Within HSE06, LaLiO<sub>2</sub> [P2<sub>1</sub>/c] is found to have a calculated smallest direct gap of 5.47 eV. Br<sub>2</sub>TeTh [Cmc2<sub>1</sub>] was studied in HSE06, where its calculated smallest direct gap equals 2.22 eV. Within HSE06, Ag<sub>3</sub>Se<sub>4</sub>Ta [P-43m] is found to have a calculated smallest direct gap of 2.92 eV. Within HSE06, BiNa<sub>2</sub>O<sub>6</sub>Ta [R3] is found to have a calculated smallest direct gap of 3.16 eV. Within HSE06, CdO<sub>4</sub>Sb<sub>2</sub> [P2/m] is found to have a calculated smallest direct gap of 3.34 eV. Within HSE06, CCsNaO<sub>3</sub> [C222<sub>1</sub>] is found to have a calculated smallest direct gap of 5.38 eV. Within HSE06, O<sub>2</sub>Sr [Immm] is found to have a calculated smallest direct gap of 4.35 eV. Within r2SCAN, Cs2Li3InO4 [P42/nnm] is found to have a calculated smallest direct gap of 3.45 eV. I<sub>2</sub>Na<sub>4</sub>Te [R-3m] was studied in r2SCAN+rVV10, where its calculated smallest direct gap equals 3.09 eV. Within HSE06, BaMg<sub>2</sub>P<sub>2</sub> [P-3m1] is found to have a calculated smallest direct gap of 2.50 eV. Ba<sub>5</sub>O<sub>10</sub>Ta<sub>2</sub> [C2] was studied in r2SCAN, where its calculated smallest direct gap equals 3.33 eV. Within HSE06, BeCN<sub>2</sub> [Pbcm] is found to have a calculated smallest direct gap of 2.56 eV.